{"formula": "Cs2NiH6Kr", "sg": "No. 225", "case": "spin polarisation off", "xc": "r²SCAN+rVV10", "formation energy [eV per atom]": -0.26}
{"formula": "LiBa2AuP2", "sg": "P-6m2", "xc": "r²SCAN+rVV10", "formation energy [eV per atom]": -1.07}
{"formula": "Ag2PO3", "sg": "No. 162", "xc": "r²SCAN+rVV10", "formation energy [eV per atom]": -1.25}
{"formula": "Ti2ClF5", "sg": "No. 38", "xc": "r²SCAN+rVV10", "formation energy [eV per atom]": -3.36}
{"formula": "Tl2Ag3InTe4", "sg": "No. 31", "xc": "GGA-PBEsol", "formation energy [eV per atom]": -0.17}
{"formula": "TaRhSn", "sg": "F-43m", "xc": "r²SCAN", "formation energy [eV per atom]": -0.52}
{"formula": "Mo2NH", "sg": "No. 74", "xc": "r²SCAN", "formation energy [eV per atom]": -0.22}
{"formula": "CaCoGe", "sg": "Pnma", "xc": "r²SCAN", "formation energy [eV per atom]": -0.34}
{"formula": "Ti2AlB6", "sg": "No. 191", "xc": "GGA-PBE", "formation energy [eV per atom]": -0.69}
{"formula": "V4WGaC4", "sg": "No. 187", "xc": "r²SCAN", "formation energy [eV per atom]": -0.52}
{"formula": "LuCrF5", "sg": "P4/mmm", "xc": "r²SCAN+U", "formation energy [eV per atom]": -3.58}
{"formula": "SrZnBiH", "sg": "No. 186", "xc": "r²SCAN", "formation energy [eV per atom]": -0.63}
{"formula": "NaSmSe2", "sg": "No. 166", "xc": "GGA-PBE", "formation energy [eV per atom]": -1.70}
{"formula": "ordered Cs0.25Rb0.5K0.25Cl", "sg": "No. 139", "xc": "r²SCAN+rVV10", "formation energy [eV per atom]": -2.27}
{"formula": "Ag2BiSbS4", "sg": "R-3m", "xc": "r²SCAN", "formation energy [eV per atom]": -0.25}
{"formula": "YPtGe", "sg": "No. 44", "xc": "r²SCAN", "formation energy [eV per atom]": -1.24}
{"formula": "KFe2Mo2O10H3", "sg": "C2/m", "xc": "r²SCAN+U", "formation energy [eV per atom]": -1.73}
{"formula": "Li2NiIn", "sg": "No. 216", "xc": "r²SCAN", "formation energy [eV per atom]": -0.20}
{"formula": "WNiOs", "sg": "Ama2", "xc": "r²SCAN", "formation energy [eV per atom]": 0.01}
{"formula": "BiAuS2", "sg": "No. 152", "xc": "r²SCAN+rVV10", "formation energy [eV per atom]": -0.25}
{"formula": "BaRhZn2", "sg": "No. 166", "xc": "r²SCAN", "formation energy [eV per atom]": -0.34}
{"formula": "Pb2PtI6", "sg": "No. 14", "case": "spin polarisation off", "xc": "r²SCAN+rVV10", "formation energy [eV per atom]": -0.51}
{"formula": "Hg2ICl", "sg": "P3m1", "xc": "r²SCAN+rVV10", "formation energy [eV per atom]": -0.43}
{"formula": "Li3Fe5O8", "sg": "No. 1", "xc": "r²SCAN+U", "formation energy [eV per atom]": -1.78}
{"formula": "MgNiO2", "sg": "No. 166", "xc": "r²SCAN+U", "formation energy [eV per atom]": -2.14}
{"formula": "HoIr2Si2", "sg": "No. 139", "xc": "r²SCAN", "formation energy [eV per atom]": -1.18}
{"formula": "Ca2Ir2Ge", "sg": "No. 15", "xc": "r²SCAN", "formation energy [eV per atom]": -0.71}
{"formula": "CsAgMnF6", "sg": "No. 74", "xc": "r²SCANh", "formation energy [eV per atom]": -2.50}
{"formula": "SmZn4", "sg": "No. 12", "xc": "GGA-PBE", "formation energy [eV per atom]": -0.30}
{"formula": "Fe3Pt", "sg": "No. 223", "xc": "GGA-PBE", "formation energy [eV per atom]": -0.09}
{"formula": "Dy2Ga7Ge5", "sg": "No. 1", "xc": "GGA-PBEsol", "formation energy [eV per atom]": -0.24}
{"formula": "RbLaO2", "sg": "No. 166", "xc": "HSE", "formation energy [eV per atom]": -2.65}